Y6In2O (space group Fm-3m), neutral Y vacancy, 36-atom cell
functional: r²SCAN
density of states within about 0.4 eV of the Fermi level: 0.859 states/eV per atom